Computed values

- ordered Ge0.25Si0.75 in #156, As incorporated on the Ge sublattice (As_Ge), 25% As: LDA theoretical gap between filled and empty levels 0.000 eV
- KCuH3 in #140: HSE06 (remark: doubtful: the step to a band edge, which was taken from another method's bands, may not hold here) theoretical gap between filled and empty levels 0.000 eV
- BiSb3Se2Te4 in #1, neutral Bi-on-Sb antisite (Bi_Sb) (site 2 of 3), 30-atom cell: HSE06@PBE (remark: doubtful: the k-points may have missed a band edge, or a crossing of bands) theoretical gap between filled and empty levels 0.097 eV
- ordered Li2S0.5Se0.5 in #166, Bi incorporated on the S sublattice (Bi_S), 1 in 4: r2SCAN theoretical gap between filled and empty levels 0.000 eV
- SrZn2As2 in #164, Si incorporated on the As sublattice (Si_As), 1 in 12: PBE theoretical gap between filled and empty levels 0.000 eV
- PdSeS in #14, neutral S-site vacancy (V_S), 24-atom cell: PBEsol theoretical gap between filled and empty levels 0.127 eV
- Ga6As5Bi in Cm, Zn substituting for Ga (site 2 of 6), 1 in 18: PBE theoretical gap between filled and empty levels 0.000 eV
- CaB6 in #221, neutral native B interstitial (B_i), 56-atom cell: SCAN theoretical gap between filled and empty levels 0.000 eV
- SnGeSeTe in #160, I incorporated on the Te sublattice (I_Te), 1 in 7: PBEsol theoretical gap between filled and empty levels 0.000 eV
- calcite-type InBO3, neutral B-site vacancy (V_B), 40-atom cell: HSE06@PBE theoretical gap between filled and empty levels 1.714 eV, net spin moment of the cell 3 μB, largest spin moment on one atom 0.545 μB
- ordered Ge2.5Si0.5N4 in #6, C incorporated on the N sublattice (C_N) (site 2 of 8), 1 in 16: PBE0@PBE theoretical gap between filled and empty levels 2.429 eV, net spin moment of the cell 1 μB, largest spin moment on one atom 0.241 μB
- SnSi5Ge6 in #156, As incorporated on the Ge sublattice (As_Ge) (site 1 of 6), 1 in 24: r2SCAN theoretical gap between filled and empty levels 0.000 eV
- Ga4Al2N3P3 in P3m1, C substituting for N (site 1 of 3), 16.7% C: r2SCAN theoretical gap between filled and empty levels 0.000 eV
- ordered Ga0.5Al0.5N in #156, Pb incorporated on the Ga sublattice (Pb_Ga) (site 1 of 2), 25% Pb: WC (remark: doubtful: the moment doesn't fit the electron count, so bands are partly filled on this k-mesh) theoretical gap between filled and empty levels 0.000 eV
- ordered In0.5Ga0.5Se in #187, neutral Se-on-Ga antisite (Se_Ga), 32-atom cell: HSE06@PBE theoretical gap between filled and empty levels 0.691 eV, net spin moment of the cell 1 μB, largest spin moment on one atom 0.221 μB
- MoS2, neutral S-on-Mo antisite (S_Mo) in a sheet, under -2.4% of biaxial strain in its plane, 36-atom cell: HSE06 theoretical gap between filled and empty levels 0.811 eV
- RbSO2F in #11, H incorporated on the O sublattice (H_O), 25% H: HSE06 theoretical gap between filled and empty levels 0.000 eV
- CrF3 in #167, neutral F-site vacancy (V_F), 32-atom cell: PBE theoretical gap between filled and empty levels 0.000 eV
- In3As2Sb in #119: r²SCAN+D3(BJ) theoretical gap between filled and empty levels 0.000 eV
- InGaAlSb3 in #156, neutral Sb-site vacancy (V_Sb) (next to 1 Al and 3 In), 24-atom cell: PBEsol (remark: doubtful: the moment doesn't fit the electron count, so bands are partly filled on this k-mesh) theoretical gap between filled and empty levels 0.000 eV
- Ge3Si in P-6m2, neutral Ge vacancy (next to 1 Ge and 3 Si), 32-atom cell: GFN1-xTB (tight binding) theoretical gap between filled and empty levels 0.000 eV
- SiSe2 in #15, As incorporated on the Se sublattice (As_Se), 1 in 24: HSE06@PBE theoretical gap between filled and empty levels 1.227 eV, net spin moment of the cell 1 μB, largest spin moment on one atom 0.265 μB
- HfTe5, S incorporated on the Te sublattice (S_Te) (next to 2 Hf and 1 Te) in a sheet, 10% S: PBEsol theoretical gap between filled and empty levels 0.000 eV
- beta-Si3N4, neutral native N interstitial (N_i), 28-atom cell: PBE0@PBE theoretical gap between filled and empty levels 2.977 eV, net spin moment of the cell 1 μB, largest spin moment on one atom 0.162 μB
- In2Al3P4As in Imm2, Si substituting for P (next to 2 Al and 2 In), 25% Si: PBEsol theoretical gap between filled and empty levels 0.000 eV
- GaNbC2 in #186, neutral Ga-site vacancy (V_Ga), 32-atom cell: PBE theoretical gap between filled and empty levels 0.000 eV
- Sn2Si5Ge7 in #44, neutral Sn-site vacancy (V_Sn), 28-atom cell: LDA theoretical gap between filled and empty levels 0.000 eV
- ordered Cd0.5Hg0.5Te in #8, Ag incorporated on the Cd sublattice (Ag_Cd) (site 3 of 3), 1 in 9: PBEsol theoretical gap between filled and empty levels 0.000 eV
- In2Ga2Se3Te in #156, Ge incorporated on the Ga sublattice (Ge_Ga) (site 1 of 2), under -3% of biaxial strain in the (0001) plane (on the ordered crystal's own axes), 25% Ge: PBE+D3 theoretical gap between filled and empty levels 0.000 eV
- NaAgSe in #129: PBE theoretical gap between filled and empty levels 0.110 eV
- ordered Zn0.25Cd0.75O in #215, Ga incorporated on the Zn sublattice (Ga_Zn), 1 in 4: PBE theoretical gap between filled and empty levels 0.000 eV
- ordered Sn0.5Ge0.5 in #156, Pb incorporated on the Sn sublattice (Pb_Sn), 1 in 18: HSE03 (remark: doubtful: the step to a band edge, which was taken from another method's bands, may not hold here) theoretical gap between filled and empty levels 0.000 eV